Formula & Space group & System & Functional & Remark & Result \\
\hline
4H-SiC/SiO$_2$ heterostructure formed on the polar faces & - & interstitial C (charge -1; spin moment 1 μB; 2.2 Å into the 4H-SiC from the interface at the C face (000-1) of 4H-SiC; nearest its centre are C at 0.0 Å, C at 1.5 Å and C at 1.5 Å) in a stack & PBEsol on HSE06 geometries & atoms' shifts narrowly missed their lab check; one small model of the interface & initial-state C 1s binding-energy shift caused by the defect (one atom 1.5 Å from the defect's centre, the lower in value of 2 sorts there) -2.06 eV; initial-state C 1s binding-energy shift caused by the defect (one atom 1.5 Å from the defect's centre, the higher in value of 2 sorts there) -0.25 eV; initial-state Si 2p binding-energy shift caused by the defect (one atom 2.0 Å from the defect's centre, the lower in value of 2 sorts there) -0.51 eV; initial-state Si 2p binding-energy shift caused by the defect (one atom 2.0 Å from the defect's centre, the higher in value of 2 sorts there) -0.21 eV; initial-state Si 2p binding-energy shift caused by the defect (one atom 2.5 Å from the defect's centre) -0.63 eV; initial-state C 1s binding-energy shift caused by the defect (one atom 2.6 Å from the defect's centre, the lower in value of 2 sorts there) -0.86 eV \\
chlorinated monoclinic HfO2(-111), with 2.3 terminal Cl and 6.9 bridging Cl per nm² & - & recoil ejection of Cl from the surface, kick 25° from the outward normal at a random open azimuth to the Cl atom, which has 1 Cl-Hf bond to the surface and is outermost, 1.31 nm² cell at 0 K & r2SCAN molecular dynamics & not checked against measurements; the fragment may still share charge with the slab where its flight was stopped & threshold recoil energy 5.85 eV; ratio of the threshold recoil energy to the frozen-atom removal energy 1.11 \\
Al substituting for Cu at the (211) twin boundary in θ-CuAl2 & - & with 2.71 solute atoms per square nanometre & r2SCAN + Landauer transport & this method missed its lab check on pure metals' clean boundaries; may include another fault beside the boundary; may not be converged & specific resistance added to the clean boundary's 0.053 fΩ m²; specific resistance 0.967 fΩ m²; mean electron reflection probability 47.9 %; Landauer conductance per area 0.4953 ×10¹⁵ S/m² \\
fluorinated ($\bar{1}$11) surface of monoclinic ZrO$_2$ with 18.0 F atoms per nm² & - & etch step *ZrF5 + *O + HF(g) + H2O(g) → *ZrF5-F + *O-H + H2O(g) (HF splitting its H-F bond over ZrF5 and O, with H2O as the proton's relay), cell area 1.33 nm² & rev-vdW-DF2//r2SCAN+rVV10 & not checked against measurements; a barrierless path may exist; a higher saddle may lie on the way; other bonds change too; the saddle covers only a later part of the step; the saddle may be that of another motion; the surface is metastable, as it has a lower form & activation barrier (from the start of the path) 1.20 eV; transition-state energy (relative to the separated reactants) -0.50 eV; overall barrier (largest rise from any state to a later one, desorption included) 1.92 eV \\
benzene adsorbed on bare Si(100), with buckled dimers (p(2×2)) & - & coverage 0.85 × 10¹⁴ cm⁻², molecular state & r2SCAN+rVV10 & - & shortest bond from adsorbate C to surface Si 1.96 Å; largest change in C-C bond length on adsorption 0.186 Å; largest change in C-H bond length on adsorption 0.011 Å \\
hydrogen interstitial near the heterointerface of an amorphous ZrO$_2$ film on amorphous Al$_2$O$_3$ & - & 0.6 Å inside a-Al$_2$O$_3$ from interface 1, coordinated by 1 O (q = +1) or 2 Zr (q = -1) & DFT-HSE06 & one site in one model; a metastable level; this method missed its lab check; includes rebonding & vertical level above valence band of amorphous ZrO2 (charge 0 to -1) 5.09 eV; relaxation energy after the vertical transition (charge 0 to -1) 2.95 eV; vertical level above valence band of amorphous ZrO2 (charge -1 to 0) 0.26 eV; relaxation energy after the vertical transition (charge -1 to 0) 1.88 eV; mass-weighted displacement ΔQ between the charge states (0/-1) 7.0 amu^½ Å \\
hexagonal Os$_2$B$_3$ & P6$_3$/mmc & r²SCAN geometry & r2SCAN + Boltzmann transport with a constant relaxation time & this method missed its lab check on Hall coefficients for a constant mean free path & ordinary weak-field Hall coefficient at 295 K (negative if electron-like) (field along a) 4.28 ×10⁻¹⁰ m³/C; ordinary weak-field Hall coefficient at 295 K (negative if electron-like) (field along c) -0.790 ×10⁻¹⁰ m³/C; ordinary weak-field Hall coefficient at 295 K (negative if electron-like) (averaged over directions) 2.59 ×10⁻¹⁰ m³/C \\
aqueous conversion of [Ni(C2H6O7P2)(H2O)4] (octahedral, triplet, ligand bound by 2 phosphoryl O, protonated at alcohol O and phosphoryl O ×2) to [Ni(C2H6O7P2)(H2O)5] (octahedral, triplet, ligand bound by 1 phosphoryl O, protonated at alcohol O and phosphoryl O ×2) & - & balanced by liquid water; ligand, in any protonation state: 1-hydroxyethane-1,1-diphosphonate & LC-ωPBE-D3(BJ)/SMD//B3LYP-D4 with no outer waters & not checked against measurements & standard Gibbs energy change at 25 °C 23.7 kJ/mol \\
polar orthorhombic (Pca21) Hf0.5Zr0.5O2 with Ti on 25% of the cation sites & - & stress-free, one quasi-random Hf12Zr12Ti8O64 cell, single domain, axis 1 the long one and 3 along the polarization as counted from fluorite & DFT-PBEsol & not checked against measurements & elastic constant C44 75 GPa; elastic constant C55 60 GPa; elastic constant C66 108 GPa \\
free pair of neutral indium and osmium atoms & - & spin-polarized (unrestricted), lowest state found & scalar-relativistic r2SCAN & - & expectation value of S² (0.4 Å apart) 3.76; expectation value of S² (0.45 Å apart) 1.76; expectation value of S² (0.5 Å apart) 3.76; expectation value of S² (0.6 Å apart) 0.75; expectation value of S² (0.7 Å apart) 0.75; expectation value of S² (0.8 Å apart) 0.75 \\
P at the Σ3 (111)[1-10] symmetric tilt grain boundary (coherent twin) in fcc Rh & - & 1.33 solute atoms per nm² & DFT-PBEsol & the same calculation in r2SCAN missed its lab check & segregation energy from its most stable site in bulk Rh (negative if bound) (most stable site) -0.09 eV \\
amorphous indium zinc oxide with an atomic In:Zn ratio of 1:3 & - & Zn atom (with a share of the trapped electrons; neighbours O at 1.98, 2.04 and 2.07 Å; nearest metal Zn at 2.60 Å; 1.79 Å from the defect) at an O vacancy (charge 0; the missing O was bonded to 1 In and 3 Zn; nearest metals Zn at 1.8 Å, Zn at 1.8 Å, Zn at 1.8 Å, In at 2.2 Å and Zn at 3.1 Å) & HSE06 on r2SCAN geometries & such values missed their lab check; a learned potential made the glass; includes a lasting rearrangement of the glass; the sign means little, as η is near 1 & quadrupole coupling C_Q of ⁶⁷Zn -12.0 MHz; field-gradient asymmetry η 0.83 \\
reactant complex (RC) of the protolysis AlF$_3$(g) + N$_2$H$_4$(g) → Al(NH$_2$NH)F$_2$(g) + HF(g) & - & multiplicity = 1 & ωB97M-V//ωB97X-D3(BJ) & not checked against measurements & enthalpy at 298 K relative to the separated reactants -169.2 kJ/mol \\
the gas-phase reaction SMe2 → SMe + Me & - & - & r2SCAN-D4//PBE0-D3(BJ) & not checked against measurements & bond dissociation enthalpy at 298 K 281.5 kJ/mol \\
bare RuAl (110) substrate & - & surface Ru atom (bonded to 6 Al and 4 Ru, and to Cl of the adsorbate; 0.2 Å above the adsorbate-free surface's top heavy atom; one of 4 alike) beside intact adsorbed NbCl5, surface concentration Γ = 1.00 nm⁻² & RPBE ΔSCF on r2SCAN+rVV10 geometries & its lab check passed, but had no case like this; its calibration, in a metal, may not carry over; at best metastable, as a reacted form is lower & core-level Ru 3d5/2 binding energy (from the Fermi level, calibrated to one measured line) 278.97 eV \\
gas-phase reaction PtMe2(PMe3)2 → PtMe2(PMe3) + PMe3 & - & - & ωB97M-V//PBE0-D3(BJ) & not checked against measurements & bond dissociation enthalpy at 298 K 188.6 kJ/mol; Gibbs energy of reaction at 298 K and 1 bar 128 kJ/mol; Gibbs energy of reaction at 500 K and 1 bar 87 kJ/mol; Gibbs energy of reaction at 700 K and 1 bar 48 kJ/mol \\